Task: estimate the r2SCAN molecular dynamics result for one impact of a neutral 25 eV H atom on H-passivated 2×1 Si(100) surface with each dimer atom capped by a single H (incident along the normal, on a line that passes 1.92 Å from Si 1.2 Å below the top and 0.14 Å from Si 2.5 Å below the top, slab at 0 K, depths below the host's highest atom, negative above it) (remark: the pseudopotentials make the closest collision's repulsion too low; one trajectory, not a mean).
Answer: gain in potential energy (at 59.2 fs) 3.44 eV and gain in potential energy (at 99.5 fs) 1.74 eV